First-principles data

Calculations on a top Hf atom (originally bonded to 6 O) carrying 4 HCOO (the surface has 4 H on its O atoms) on bare monoclinic HfO2(-111) (1.31 nm² cell) with r2SCAN+rVV10 (remark: a state may be metastable) yield a Hf Bader charge of 2.79 e, a summed ligand Bader charge of -3.01 e, a distance the Hf atom is displaced outwards of 1.31 angstrom, a bond length from the Hf atom to its nearest bonded surface atom of 2.03 angstrom and a remaining surface coordination of the Hf atom, ligands excluded of 3.
With scalar-relativistic PBE0, we obtain for an isolated He⁰–N⁰ atom pair (lowest electronic state found, relative to the separate atoms) (remark: not checked against measurements) a potential energy of interaction with the atoms 0.25 Å apart of 264.0 eV, a potential energy of interaction with the atoms 0.3 Å apart of 176.4 eV, a potential energy of interaction with the atoms 0.35 Å apart of 120.1 eV, a potential energy of interaction with the atoms 0.4 Å apart of 83.05 eV, a potential energy of interaction with the atoms 0.45 Å apart of 58.12 eV and a potential energy of interaction with the atoms 0.5 Å apart of 41.15 eV.
Calculations on hydrogen interstitial defect in amorphous In-Ga-Zn oxide of metal composition In:Ga:Zn = 1:1:2 (162-atom sample no. 3, Fermi level at the conduction band minimum, against ½H2) with DFT-HSE06 (remark: a learned potential made the glass; the activation energy is too high, to judge by measurements) yield an E<sub>form</sub>,min + E<sub>mig</sub> (long-range), charge +1 of 0.14 eV.
With rev-vdW-DF2 on r2SCAN+rVV10 geometries, we obtain for one W adatom on unsupported monolayer 1H-MoS<sub>2</sub> with both S sites of one vertical column occupied by O (remark: the same calculation in r2SCAN+rVV10 missed its lab check; a lower state that displaces an atom of the sheet isn't counted) an E<sub>b</sub> at the lowest-energy site, relative to the free atom (positive = bound) of 5.14 eV and an energy at the most stable site relative to an adatom on the pristine sheet of -3.00 eV.
With harmonic transition-state theory on r2SCAN+rVV10//rev-vdW-DF2, we obtain for *Al(CH<sub>3</sub>)<sub>2</sub>BrCl + *TiBr<sub>3</sub> → *Ti(CH<sub>3</sub>)Br<sub>3</sub> + *Al(CH<sub>3</sub>)BrCl on Al-terminated Al<sub>3</sub>Ti(110) (remark: the same calculation in rev-vdW-DF2 missed its lab check on barriers; may include the slab's own magnetism; the program warned about an electronic state; the saddle is only one stage's, and another may be higher; DFT didn't follow the whole path) a 200 °C forward rate constant per site at unit coverages, log10(k/s⁻¹) of 1.0, a 300 °C forward rate constant per site at unit coverages, log10(k/s⁻¹) of 2.9 and a 400 °C forward rate constant per site at unit coverages, log10(k/s⁻¹) of 4.2.
With DFT-r2SCAN, we obtain for the fluorine-on-oxygen substitutional defect in Ga<sub>2</sub>O<sub>3</sub> (amorphous) (at an O site originally bonded to Ga at 1.83 Å, Ga at 1.91 Å, Ga at 1.92 Å, Fermi level at the conduction band minimum, against ½F2 and ½O2) (remark: a learned potential made the glass; not checked against measurements; one site in one model) an E<sub>f</sub> (q = +1) of 0.44 eV.
Calculations on polar orthorhombic (space group No. 29) Hf<sub>0.5</sub>Zr<sub>0.5</sub>O<sub>2</sub> co-substituted with Al (6.25% of cation sites) and Gd (6.25% of cation sites) plus compensating O-site vacancies (3.12% of O sites) (stress-free, one quasi-random Hf14Zr14Al2Gd2O62 cell, single domain, axis 1 the long one and 3 along the polarization as counted from fluorite) with r2SCAN+rVV10 (remark: functionals disagree widely) yield an e33^clamped-ion of 0.55 C/m² and an internal-strain contribution to the piezoelectric constant e33 of -2.87 C/m².
With DFT-r2SCAN, we obtain for antipolar orthorhombic Pbca HfO<sub>2</sub> with 1.56% uncompensated O vacancies on the O sites (clamped to the polar phase's (111) plane at 0% biaxial strain, in its own lowest orientation, Hf32O63 cell) (remark: not checked against measurements) a pseudocubic short-axis length of 5.014 angstrom, an intermediate-length cell edge in the pseudocubic setting of 5.054 angstrom and a longest pseudocubic lattice constant of 5.234 angstrom.
Calculations on the reaction Ti(N(CH3)2)2(C2H5)Cl* → Ti(N(CH3)2)2(C2H4)Cl* + H* on Al-terminated γ-TiAl(110) with RPBE//rev-vdW-DF2 (remark: further bonds break past the saddle) yield an E<sub>a</sub> from the adsorbed reactant of 0.59 eV.
Calculations on the reaction Al(CO)2* + 3 F* → Al vacancy + AlF3(CO)2(g) at a top Al atom (originally bonded to 4 F and 2 O) on amorphous AlOF (in a rebuilt form of the surface, 1.39 nm² cell) with r2SCAN+rVV10 (remark: not checked against measurements; a state may be metastable; one site of one small amorphous model) yield an E<sub>des</sub> of the etch product of 3.60 eV.
Calculations on antipolar orthorhombic (Pbca) Hf0.5Zr0.5O2 with In on 18.8% of the cation sites and compensating vacancies on 4.69% of the O sites (stress-free, one quasi-random Hf13Zr13In6O61 cell) with DFT-r2SCAN (remark: not checked against measurements) yield a pseudocubic short-axis length of 5.067 angstrom, an intermediate-length cell edge in the pseudocubic setting of 5.114 angstrom and a longest pseudocubic lattice constant of 5.221 angstrom.
With transition-state theory on optB88-vdW//r2SCAN+rVV10, we obtain for (2,4-dimethylpentadienyl)(ethylcyclopentadienyl)ruthenium adsorbed on a full inhibitor layer of acetic acid (bound by AcOH + OH* → C2H3O2* + H2O; 3.4 per nm²), less one molecule per cell, on amorphous SiO<sub>2</sub> with 4.1 OH/nm² (1.45 nm² cell, gas at 10 Pa) (remark: not checked against measurements; one patch of a glass that a learned potential made; the slab has a lower form; with estimated vibrations) a common logarithm of the fraction of sites occupied by the intact molecule at equilibrium at 250 °C, disregarding reactions of -5.6.
Calculations on a C atom (in CO; bonded to O, and to Si of the surface) of reacted W(CO)6 (split into C5O5W (on Si) and CO (on Si)) on bare Si(100) slab with p(2×2) dimer buckling (coverage 0.85 per nm²) with r2SCAN on r2SCAN+rVV10 geometries (remark: other products may be lower; less sure, as electrons probably drifted into a level that the hole pulls down) yield a Q<sub>Bader</sub> of C (final state, incl. core-hole charge) of -0.03 e and an extra electrons in the adsorbate's Bader volumes with the core hole relative to the ground state (overestimate of charge transfer) of 0.86.
Calculations on gaseous Mn(OAc) (name: (acetato)manganese) with ωB97M-V//ωB97X-D3(BJ) (remark: not checked against measurements) yield an IE_v of 7.18 eV, an adiabatic ionization potential of 6.94 eV, a vertical EA of 0.80 eV, an EA (adiabatic) of 0.90 eV and a vertical detachment energy of the anion of 1.32 eV.
Calculations on Sr-substituted polar orthorhombic ZrO<sub>2</sub> with Sr on 3.12% of cation sites and 1.56% of the O sites vacant to compensate it ((001) film at +3% biaxial strain, one quasi-random Zr31SrO63 cell) with r2SCAN+rVV10 (remark: not checked against measurements) yield a calculated band gap (counting any defect levels) of 3.83 eV.
Calculations on gaseous CoCl2(C2H4)⁺ (quintet, cation of: dichloro(ethylene)cobalt) with ωB97X-D3(BJ) (remark: a ground state's spin is unsure) yield a charge on the Co atom from Hirshfeld population analysis (HPA) of 0.56 e, a charge on each chlorine atom by Hirshfeld partitioning of 0.03 e, a Hirshfeld fragment charge q(C2H4) of 0.39 e, a spin population (Hirshfeld) of the cobalt atom of 2.92, an unpaired spin population on each chlorine from Hirshfeld analysis of 0.47 and a Hirshfeld spin population on the ethylene ligand of 0.15.